## SnSi2Ge3 in I-4m2, +3% biaxial strain in the (001) plane, other dimensions held
GGA-PBE results
remark: without LO-TO splitting
top optical phonon: 345 cm-1